Simulation summary

r²SCAN run on cubic Sc2O3 in Ia-3, Mg on Sc's site next to a vacancy of Sc (remark: Mg_Sc–v_Sc(-4) may not be converged) finished: metastable E(3-/4-) - E_VBM = 1.36 eV
r²SCAN run on copper indium aluminum selenide Cu2InAlSe4 in I-4, tetragonal, (101) facet, Se termination above Al, from the bulk band edges finished: E_vac − E_VBM = 5.30 eV
r²SCAN run on strontium copper arsenide SrCuAs in P63/mmc, hexagonal finished: atomic volume = 22.3 Å^3/atom
r2SCAN with HSE06 band edges run on zinc zirconium niobium oxide ZnZrNb2O8 in P2, monoclinic, substitutional F impurity at the O site (F_O), Wyckoff 2e, fractional coordinates (0.28, 0.8, 0.81), defect formation energy minimized over allowed chemical potentials finished: formation energy with the Fermi level at midgap = -1.08 eV
DD-RSH-CAM run on orthorhombic lanthanum yttrium oxide in Pnma, orthorhombic, La self-interstitial (La_i) finished: E(3+/2+) - E_VBM = 4.98 eV, E_CBM - E(3+/2+) = 2.65 eV, E(0/-) - E_VBM = 5.42 eV, E_CBM - E(0/-) = 2.22 eV, E(-/3-) - E_VBM = 6.08 eV, E_CBM - E(-/3-) = 1.56 eV
r²SCAN run on lithium niobium oxide Li7NbO6 in R3, rhombohedral, (0001) facet, 3 Li termination above 3 O and Li and, on the other side, 3 Li termination above 3 O and Nb finished: average surface formation energy = 0.63 J/m2, mean tensile surface stress τ (in-plane average) = 1.4 N/m
r2SCAN+rVV10 run on VTeS in C2/m finished: exfoliation energy per unit area = 21.8 meV/Å², E_exf per atom = 77 meV atom⁻¹, Fermi-level DOS of the isolated layer = 0.40 per eV per atom, monolayer WF = 5.26 eV, monolayer total magnetic moment = 1.42 μB per formula unit
r2SCAN+rVV10 run on yttrium aluminum carbide YAlC in Cmcm, orthorhombic, (010) facet, Al termination above YC finished: displacement of surface aluminum atoms away from the middle of the slab = -0.03 Å
r2SCAN+U run on magnesium iron vanadium oxide Mg3Fe4V6O24 in P-1, triclinic, (010) facet, O (out of FeO3) termination above FeO2 (out of FeO3) and V, from the bulk band edges finished: EA = 5.07 eV
r²SCAN run on calcium copper phosphide CaCu4P2 in P42/mnm, tetragonal, (211) facet, Cu termination above CuP finished: work function = 4.09 eV
r2SCAN with HSE06 band edges run on Cu2Ga2Se3S in C2, monoclinic, substitutional Si impurity at the Ga site (Si_Ga) finished: E(+/0) - E_VBM = 1.52 eV, E_CBM - E(+/0) = 0.01 eV
r²SCAN run on BaSi2O5 in Pnma finished: NN Si–O separation = 1.58 Å, NN Ba–O separation = 2.73 Å
r2SCAN+U run on Fe3Si2O8 in P21/c, monoclinic, (101) facet, O termination above O and SiO2, from the bulk band edges finished: EA = 5.22 eV
HSE run on β-gallium(III) oxide, substitutional Li impurity at the Ga site adjacent to a substitutional Zn impurity at the Ga site (Li_Ga–Zn_Ga) (remark: shallow levels aren't counted) finished: lowest charge at which the defect is stable = -3 e
r2SCAN+rVV10 with HSE06 band edges run on barium bismuth oxide BaBi2O4 in C2/m, monoclinic, O vacancy (V_O), Wyck. 4i, x/a = 0.34, y/b = 0, z/c = 0.58 finished: E(2+/0) - E_VBM = 2.39 eV, E_CBM - E(2+/0) = 1.33 eV
DD-RSH-CAM run on K2Ca6Si4O15 in P2/c, monoclinic, K-on-Ca antisite defect (K_Ca), atomic position 2e: 0, 0.7, 0.25 (remark: further charges may be stable) finished: E(0/-) - E_VBM = 2.30 eV, E_CBM - E(0/-) = 6.46 eV
HSE run on TaO2I in Cmcm finished: calculated band gap of the monolayer = 1.55 eV
r²SCAN run on silver tin phosphide Ag3SnP7 in P21/m, monoclinic, (001) facet, 3 Ag termination above 3 P finished: displacement of surface silver atoms away from the middle of the slab = -0.40 Å
HSE run on zinc-blende SiGe, substitutional B impurity at the Ge site adjacent to the Si vacancy (B_Ge–V_Si), ordered alloy structure finished: pairing energy for B_Ge (q = -1) + V_Si (q = +1) + h⁺ -> (B_Ge-V_Si) (q = +1) (isolated defects minus complex) = 0.45 eV, pairing energy for B_Ge (q = -1) + V_Si (q = +1) -> (B_Ge-V_Si) (q = 0) (isolated defects minus complex) = 0.31 eV, pairing energy for B_Ge (q = -1) + V_Si (q = 0) -> (B_Ge-V_Si) (q = -1) (isolated defects minus complex) = 0.02 eV, pairing energy for B_Ge (q = -1) + V_Si (q = -1) -> (B_Ge-V_Si) (q = -2) (isolated defects minus complex) = -0.48 eV
r2SCAN+rVV10 run on AgIn(Se0.25S0.75)2 in I-42d, tetragonal, substitutionally disordered alloy finished: mixing energy per atom (ΔE_mix) = 1.8 meV atom⁻¹, interaction parameter of mixing Ω_mix = 0.020 eV per shared site, mass density = 5.15 g/cm^3, V/V_Vegard − 1 = -0.2 %
r2SCAN with HSE06 band edges run on calcium scandium titanium oxide CaSc2TiO6 in R3, rhombohedral, substitutional Mn impurity at the Sc site (Mn_Sc), Wyckoff position 3a (0, 0, 0.22) (remark: further charges may be stable) finished: E(2+/+) - E_VBM = 0.69 eV, E_CBM - E(2+/+) = 4.52 eV, E(+/0) - E_VBM = 2.95 eV, E_CBM - E(+/0) = 2.26 eV, E(0/-) - E_VBM = 3.33 eV, E_CBM - E(0/-) = 1.87 eV
r2SCAN+rVV10 run on stannite-type Cu2HgSnTe4, isolated Ta solute atom (remark: it replaces Sn) finished: heat of solution ΔH_sol at the solubility limit = 2.18 eV, volume change = -5.9 Å³ per solute atom, magnetic moment of the solute atom = 0.5 Bohr magnetons
r²SCAN run on Tb-Rh-Zn compound TbRhZn in Pnma, orthorhombic, isolated Mn solute atom (remark: it replaces Zn; 4f moments left out) finished: heat of solution ΔH_sol at the solubility limit = -0.01 eV, volume change = 2.4 Å³ per solute atom, magnetic moment of the solute atom = 4.0 Bohr magnetons
r2SCAN with HSE06 band edges run on gallium aluminum nitride GaAl7N8 in Cm, monoclinic, N vacancy (V_N), Wyckoff position 4b at (0.15, 0.25, 0.17) finished: zero-phonon line for hole capture in charge state 0 = 4.00 eV, relaxation energy E_rel (hole capture, initial charge 0) = 0.83 eV, average phonon energy ⟨ħω⟩ for hole trapping at a defect of charge 0 = 63 meV, lower bound on the Huang–Rhys factor S for hole capture in charge state 0 = 13.1, classical hole capture barrier (q = 0) = 3.05 eV, peak photon energy emitted if hole capture by the 0 charge state is radiative = 3.18 eV
DD-RSH-CAM run on orthorhombic carnegieite NaAlSiO4, Si-on-Al antisite defect (Si_Al), Wyckoff position 4a (0.03, 0.94, 0.75) (remark: further charges may be stable) finished: E(+/-) - E_VBM = 8.58 eV, E_CBM - E(+/-) = 1.09 eV
r2SCAN with HSE06 band edges run on CuAlSeS in I212121, orthorhombic, substitutional N impurity at the S site (N_S) (remark: further charges may be stable) finished: zero-phonon line (ZPL) for electron capture at q = 0 = 1.92 eV, structural relaxation energy after a defect of charge 0 captures an electron = 0.15 eV, vertical emission energy for radiative electron capture by the 0 state = 1.78 eV, spectral width of the emission at T = 300 K (e⁻ capture, initial q = 0) = 0.20 eV
HSE run on hexagonal InGaO3, substitutional F impurity at the O site (F_O), crystallographic site 4f, x/a = 1/3, y/b = 2/3, z/c = 0.09 finished: E(+/0) - E_VBM = 3.25 eV, E_CBM - E(+/0) = 0.02 eV
HSE run on Mg6GeO8 in Fm-3m, cubic, O self-interstitial (O_i) finished: E(-/2-) - E_VBM = 5.48 eV, E_CBM - E(-/2-) = 0.70 eV
r²SCAN run on wolframite-type magnesium molybdate, neutral Mo vacancy (V_Mo), Mo-rich finished: E_form = 13.16 eV
r2SCAN+rVV10 with HSE06 band edges run on bismuth diselenide in C2/m, monoclinic, substitutional As impurity at the Se site (As_Se), Wyck. 4i, x/a = 0.42, y/b = 0, z/c = 0.04 (remark: further charges may be stable) finished: E(+/-) - E_VBM = 0.49 eV, E_CBM - E(+/-) = 0.30 eV
r2SCAN with HSE06 band edges run on ferroelectric orthorhombic zirconium dioxide, As in an interstitial position (As_i) (remark: further charges may be stable) finished: zero-phonon line (ZPL) for electron capture at q = +2 = 2.87 eV, structural relaxation energy after a defect of charge +2 captures an electron = 1.12 eV, vertical emission energy for radiative electron capture by the +2 state = 1.75 eV, spectral width of the emission at T = 300 K (e⁻ capture, initial q = +2) = 0.67 eV
r²SCAN run on Tm-Mn compound TmMn2 in P63/mmc, hexagonal, (0001) facet, half a layer of Mn termination above Tm finished: surface energy per unit area = 1.62 J/m2